Computed values

[PBEsol] Co2GeLa5 (space group #69), neutral La monovacancy (14-fold site), 32 atoms per supercell, pure elements as reference: ΔEf = 1.07 eV
[r2SCAN] Cd5S4Se (space group #166), neutral Se-on-Cd antisite (site 3 of 3), 30 atoms per supercell, pure elements as reference: ΔEf = 2.46 eV
[r2SCAN] Nb10Si6C (space group P-31m), neutral C interstitial, 34-atom cell, from the pure elements: ΔEf = -0.44 eV
[PET-OMat-S (machine-learned potential)] Al2AsP (space group #156), neutral As monovacancy (site 4 of 4), 64 atoms per supercell, pure elements as reference: ΔEf = 3.58 eV
[PBEsol] Ba2Ca4Sr3 (space group #12), neutral Ba self-interstitial, 36 atoms per supercell, pure elements as reference: ΔEf = 1.40 eV
[HSE06] BaLa4 (space group #139), neutral Ba self-interstitial, 25-site supercell, μ_La at the La-rich limit (remark: doubtful: it includes the strain energy of another functional's geometry): ΔEf = 1.53 eV
[r2SCAN] In2Ga2PAs3 (space group P3m1), neutral In vacancy (next to 4 As), 32-atom cell, from the pure elements (remark: doubtful): ΔEf = 3.19 eV
[PET-MAD-S 1.6 (machine-learned potential)] AgCl6InRb (space group #5), neutral He interstitial defect, 27 atoms per supercell, pure elements as reference: ΔEf = 0.18 eV
[SCAN+rVV10] BaOs4Sb12 skutterudite, neutral Os monovacancy, 34 atoms per supercell, pure elements as reference (remark: doubtful: it includes the strain energy of another functional's geometry): ΔEf = 1.26 eV
[MACE-MPA-0 (machine-learned potential)] SSeSn2Te2 (space group #12), neutral Se-on-Sn antisite (next to 2 S, 2 Se and 2 Te), 36 atoms per supercell, pure elements as reference: ΔEf = 1.59 eV
[LDA] PdSnTi6 (space group #200), neutral Sn monovacancy, 32 atoms per supercell, pure elements as reference (remark: doubtful: it includes the strain energy of another functional's geometry): ΔEf = 4.48 eV
[LDA] Cd2HgMgTe4 (space group #121), neutral Cd self-interstitial, 40 atoms per supercell, pure elements as reference (remark: doubtful: it includes the strain energy of another functional's geometry): ΔEf = 1.51 eV
[r2SCAN] NbCoP (space group P31m), neutral Co vacancy, 27-atom cell, from the pure elements: ΔEf = 1.03 eV
[SevenNet-0 (machine-learned potential)] La3O6Zn (space group #36), neutral La monovacancy (site 1 of 2), 40 atoms per supercell, pure elements as reference: ΔEf = 12.39 eV
[r2SCAN] BaBr2HgO2Pb (space group #8), neutral O monovacancy (4-fold site), 28 atoms per supercell, pure elements as reference: ΔEf = 2.64 eV
[r²SCAN+rVV10] Fe13Ir3 (space group #123), neutral Fe monovacancy (site 2 of 4), 32-site supercell, μ_Ir at the Ir-rich limit (remark: doubtful: it includes the strain energy of another functional's geometry): ΔEf = 1.86 eV
[PBEsol] Pt7Sc (space group #225), neutral Pt monovacancy (next to 10 Pt and 2 Sc), 32-site supercell, μ_Pt at the Pt-rich limit: ΔEf = 1.44 eV
[LDA] Al2As3Ga2Sb (space group #8), neutral Ga monovacancy (site 1 of 4), 48 atoms per supercell, pure elements as reference (remark: doubtful: it includes the strain energy of another functional's geometry): ΔEf = 3.52 eV
[r²SCAN+SOC] Al3AuLa2Pd4 (space group #115), neutral Al-on-La antisite, 40 atoms per supercell, pure elements as reference: ΔEf = 2.52 eV
[r²SCAN+rVV10] Br5Li3Tl2 (space group #12), neutral Br monovacancy (site 1 of 3), 30 atoms per supercell, pure elements as reference (remark: doubtful: it includes the strain energy of another functional's geometry): ΔEf = 4.11 eV
[r²SCAN+rVV10] B6CaCr2 (space group #71), neutral N interstitial defect, 27 atoms per supercell, pure elements as reference: ΔEf = 2.48 eV
[optPBE-vdW] Al12Ga3Zn (space group #123), neutral Al-on-Ga antisite (site 1 of 2), 32 atoms per supercell, pure elements as reference (remark: doubtful: it includes the strain energy of another functional's geometry): ΔEf = -0.22 eV
[PBEsol] Fe8Ga (space group #139), neutral Fe monovacancy (8-fold site), 27-site supercell, μ_Ga at the Ga-rich limit: ΔEf = 2.45 eV
[PBEsol] In3MgPd4 (space group #139), neutral Mg monovacancy, 32 atoms per supercell, pure elements as reference: ΔEf = 2.32 eV